Calculated properties

binary-encounter-Bethe (BEB) theory on Hartree-Fock orbitals with an ωB97M-V threshold run on gaseous Te(NCO)2, name: bis(isocyanato)tellurium (remark: this method missed its lab check) finished: maximum total electron ionization cross section σ_max = 12.0 Å²
binary-encounter-Bethe (BEB) theory on G0W0 levels//ωB97X-D3(BJ) run on gaseous VOBr2, name: dibromooxovanadium (remark: not checked against measurements) finished: total ionization cross section at an incident electron energy of 100 eV = 12.4 Å², total ionization cross section at an incident electron energy of 200 eV = 9.85 Å², total ionization cross section at an incident electron energy of 500 eV = 5.82 Å², total ionization cross section at an incident electron energy of 1000 eV = 3.54 Å²
hybrid DFT (HSE06) run on magnesia, Ti_{Mg}-Vac_{O}, charge 0, spin 1, about C4v symmetry, nucleus: Mg with 5 O at 2.09 to 2.11 Å, 4.08 Å from the atom with the most spin finished: ²⁵Mg quadrupolar coupling constant CQ = 1.76 MHz, nuclear quadrupole coupling asymmetry η = 0.00, site spin magnetisation (Voronoi-cell integration) = -0.035 electrons, PAW-sphere s spin population of the atom = -0.004 electrons, PAW-sphere p spin population of the atom = -0.003 electrons, Nd↑ − Nd↓ in the atom's PAW sphere = -0.001 electrons
optB86b-vdW on r²SCAN geometries run on Al3Ni2 in P-3m1, No. 164, point defect Mo_{Ni} (remark: not checked against measurements) finished: dissolution energy of Mo with elemental bulk Mo and Ni as reference states = 3.13 eV
rev-vdW-DF2//r²SCAN+rVV10 run on H-terminated Si(100)-(2×1) with one H per dimer atom, reaction Si-H* + GaMe3 → Si-Me* + GaHMe2 (ligand's swap with surface hydrogen), 1.18 nm² supercell (remark: not checked against measurements) finished: transition-state energy above the adsorbed reactants = 1.06 eV, energy of the transition state with respect to the infinitely separated reactants = 0.62 eV, reverse activation energy relative to the adsorbed products = 1.11 eV, effective barrier with desorption included (largest climb from any state to a later one along the reaction path) = 1.06 eV
r²SCAN molecular dynamics run on GaN(0001) with three of every four top Ga atoms bonded to OH and the fourth to H2O, recoil ejection of Ga(OH) from the surface, single trajectory, recoil energy 11.01 eV, whole Ga(OH) group kicked along the outward surface normal, 3 Ga–N bonds to the surface, group's Ga atom 2.34 Å below the topmost atom, 1.05 nm² cell, 0 K finished: net rise of the Ga(OH) over the first 151.3 fs = 3.51 Å, net rise of the Ga(OH) over the first 193.3 fs = 4.00 Å
DFT (PBEsol) run on Ge(100)-(2×1) with 0.5 ML SH and 0.5 ML H (one of each on every dimer, SH all on one side of the row), band of the torsion of CH3 bonded to N (mixed with the skeletal bend at Hf bonded to three N and S; 2 modes per cell) at the reacting site after the step S-H* + Hf(NMe2)4 → S-Hf(NMe2)3* + HNMe2, cell area 1.3 nm² (remark: the product may have lower forms) finished: intensity-weighted average harmonic wavenumber = 295 1/cm
rev-vdW-DF2 run on bare RuO2(110), ordered monolayer of the amine C8H19N (R-NH2 → RNH2*, R = octyl), 2.55 molecules per nm², 1 per cell (remark: not checked against measurements; r2SCAN+rVV10's magnetism here may be an artefact; without spin, though the layer may be magnetic) finished: per-molecule reaction energy ΔEr (from the uncoated surface and gaseous reactant, ΔEr < 0 favorable) = -2.74 eV, area-normalized reaction energy with respect to the uncoated substrate and the vapor (negative values favorable) = -7.0 eV/nm²
HSE06 on r²SCAN geometries run on amorphous gallium-zinc oxide (5:1 Ga:Zn), Ga atom (bonded to 6 O at 1.91 to 2.10 Å), quenched structure 3, no defects (remark: such values missed their lab check; a learned potential made the glass) finished: ⁷¹Ga quadrupole coupling constant (C_Q) = 17.2 MHz
RPBE//rev-vdW-DF2 run on dissociation of adsorbed HCOOH into adsorbed COOH and H on the Ir(211) surface precovered with 1.6 MeCp ligands per nm², surface cell area 1.82 nm² (remark: any barrier to entering the layer is left out) finished: saddle-point energy with respect to the gaseous reactant = -0.14 eV
ωB97M-V/C-PCM//B3LYP-D4 run on H2O2-induced Mo–N bond breaking without O–O dissociation at an oxidized molybdenum nitride surface in water (cluster model: MoO2(OH)-NHMoO2OH), 3 extra explicit H2O, [etchant] = 1 M, incoming ligand coordinates to the metal first (remark: this method missed its lab check; includes the metal's uptake of water; the metal may hold too few waters; forms with a further bridge, which can be much lower, were left out) finished: Gibbs free energy of the product complex relative to the separated reactants at 25 °C = -109.6 kJ/mol
optB88-vdW//rev-vdW-DF2 run on the reaction SiH3Cl* → SiH3* + Cl* on Co/Si-terminated CoSi(100) precovered with 3.2 Me-amd per nm², 1.56 nm² cell, Me-amd: N,N'-dimethylacetamidinate (remark: not checked against measurements; the surface itself rearranges; the layer rearranges into a higher form than its reference, and a lower one may exist; it may split as it lands; the layer rearranges into a lower form than its reference; the layer has a lower arrangement that the search missed) finished: reaction energy at infinite separation of the adsorbed species = -0.81 eV
harmonic transition-state theory on RPBE//rev-vdW-DF2 run on Al(N(CH3)2)2(Cp)* → Al(N(CH3)2)(Cp)* + N(CH3)2* on the Al/Co-terminated CoAl(110) surface (remark: an adsorbate's ring lies on the surface, and has nearly left its metal) finished: common logarithm of the rate constant of the back reaction in s⁻¹ per site, at 300 °C and unit coverages = 5.6
DFT (r2SCAN) run on amorphous oxide with a metal composition of In:Ga:Zn = 2:3:1, Ga atom (bonded to 4 O; 3.95 Å from the defect) at an O vacancy holding one H (charge +1; as H on metal; the missing O was bonded to 2 Ga and 1 Zn; nearest metals Ga at 1.7 Å, Zn at 2.2 Å, Ga at 2.2 Å, Zn at 2.8 Å and Ga at 3.2 Å) (remark: not checked against measurements; a learned potential made the glass; includes a lasting rearrangement of the glass; without the cell's charged background, about 0.2 eV higher per unit of positive charge; with the core hole its sign may differ) finished: initial-state Ga 1s binding energy relative to the average for gallium in the defect-free film = -0.32 eV, initial-state contribution to the Ga 1s binding energy shift, referenced to the same atom with no defect present = 0.26 eV
DD-RSH-CAM run on CdMg3Te4 in P-43m, No. 215, point defect Ta_{Mg}, chemically ordered alloy finished: full width at half maximum of the emission band at 300 K for hole capture at charge 0 = 0.28 eV
HSE06 on r²SCAN geometries run on Y interstitial defect in hydrogenated amorphous silicon nitride with excess Si (SiN:H, 13 at.% H), +3 charge state, Fermi level at the middle of the gap, averaged over supercells using the most stable site in each (remark: not checked against measurements; the glass is a bond-switching model) finished: solution energy relative to an isolated Y atom = -2.87 eV
r²SCAN + one-dimensional multiphonon theory with HSE06 coupling run on monoclinic ZrO2 in P21/c, interstitial N, net spin 0 μB at charge +3 and 1 μB at charge +2 (remark: from an extrapolated curve; other routes probably dominate; such values missed their lab check badly, and real capture can be far faster) finished: direct nonradiative multiphonon electron capture cross section at T = 300 K, initial charge state +3 = 3.9e-24 cm²
PBEsol + Kubo-Greenwood run on tantalum metal in Im-3m, No. 229, random substitution of tantalum by rhenium, concentration of 3.0 per 100 host sites, no thermal vibrations, isotropic average finished: ρ0 = 3.6 uOhm cm, ratio of residual resistivity ρ0 to defect content = 1.2 μΩ cm per % of sites
HSE06-D3(BJ)//r²SCAN+rVV10 run on α-cristobalite SiO2(101) with 4.9 Q3 silanols (single Si-OH) per nm², reaction O-SiMe3* + AlCl3 → O-AlCl2* + SiMe3Cl (inhibitor's displacement; following O-H* + SiMe3(NMe2) → O-SiMe3* + HNMe2; the grafted Si is bonded to one O of the surface), 1.63 nm² surface cell (remark: not checked against measurements; a higher saddle may lie on the way; other bonds change too) finished: Ea, largest rise from a local minimum to a saddle point = 1.39 eV, back-reaction barrier (largest minimum-to-saddle climb) = 1.17 eV
TASK run on interstitial H near the interface of SiO2 on the polar faces of Al0.25Ga0.75N, 1.5 Å into the amorphous SiO2 from interface 1, the metal face, (0001), of Al0.25Ga0.75N against SiO2, bonded to 1 N at charge +1, bonded to 1 Al at charge -1 (remark: one site in one model; a metastable level in HSE06; the H stays a proton, with its electrons on the stack's own atoms; its depth differs with its charge; the same calculation in HSE06 missed its lab check) finished: E(+1/0) − EV, with EV of Al0.25Ga0.75N = 2.97 eV
DFT (r2SCAN) run on amorphous oxide with a metal composition of In:Ga:Zn = 1:1:2, Zn atom (neighbours O at 1.88, 1.89 and 1.95 Å; nearest metal Ga at 2.95 Å; 2.3 Å from the defect) at an O vacancy (charge +2; the missing O was bonded to 1 Ga and 3 Zn; nearest metals Zn at 2.2 Å, Zn at 2.3 Å, Zn at 2.3 Å, Ga at 2.7 Å and Zn at 3.2 Å) (remark: such values missed their lab check; a learned potential made the glass) finished: C_Q(⁶⁷Zn) = 53.4 MHz, asymmetry parameter of the nuclear quadrupole interaction = 0.17
LC-ωPBE-D3(BJ)/SMD//B3LYP-D4 run on acid hydrolysis of the Si–N bond in the silicon nitride cluster model Si(NH2)2(OH)-NHSiH3 by H3O⁺ in aqueous solution, 1 M etchant, 2 more waters treated explicitly, associative channel (remark: this method missed its lab check; probably overstates the barrier, as another protonated group would leave first; ωB97M-V's Si-N barriers are far below those from measured etch rates) finished: overall free-energy barrier ΔG‡ (25 °C, largest climb from the reactants or any earlier minimum) = 54.2 kJ/mol, lg(k/s⁻¹) per bond from Eyring theory at 25 °C and c(etchant) = 1 mol/L = 3.3
HSE06 (relaxed in HSE06) run on oxygen interstitial (O_i) in amorphous InGaZnO4, at a site where it rests at charge 0 as a peroxide ion, with O bonded to Ga at 1.87 Å, Zn at 2.24 Å, and O bonded to Zn at 2.02 Å, Zn at 2.17 Å, In at 2.31 Å (remark: a learned potential made the glass; not checked against measurements, and a related check on crystals missed; one site in one model; includes a lasting rearrangement of the glass) finished: (0/-1) acceptor level below the conduction band = 0.70 eV, (0/-2) transition level above the valence band = 1.70 eV, (0/-1) acceptor level above the valence band = 2.03 eV
hybrid DFT (HSE06) run on 4H-carborundum, Al_{Si}-Be_{Si}, ground-state structure at each charge state q (remark: the pair may not be bound; not checked against measurements) finished: ΔEf (q = -2, EF = E_VBM) at a hydrostatic volume change ΔV/V0 = -1.5% = 77 meV, ΔEf (q = -2, EF = E_VBM) at a hydrostatic volume change ΔV/V0 = +1.5% = -83 meV, E_form(ε_biax = -2%) − E_form(ε_biax = 0), (001) plane, q = -2, EF = EV = 4 meV, E_form(ε_biax = +2%) − E_form(ε_biax = 0), (001) plane, q = -2, EF = EV = -444 meV, change in defect formation energy at -1% strain under uniaxial stress along [100] for charge state -2, most favorable orientation, Fermi level at the VBM = -108 meV, change in defect formation energy at +1% strain under uniaxial stress along [100] for charge state -2, most favorable orientation, Fermi level at the VBM = -130 meV